First-principles data

- low-density amorphous InGaZnO<sub>4</sub> (5.24 g/cm³), In atom (bonded to 5 O; 3.30 Å from the defect) at interstitial H (charge -1; as H on metal; nearest metals In at 1.8 Å, In at 2.8 Å, Ga at 3.0 Å, Zn at 3.2 Å and In at 3.3 Å): HSE06 on r²SCAN geometries (remark: such values missed their lab check, which had only other elements; a learned potential made the glass; usually not the lowest form at this charge; includes a lasting rearrangement of the glass) ¹¹⁵In quadrupole coupling C_Q (eQV_zz/h) -153 MHz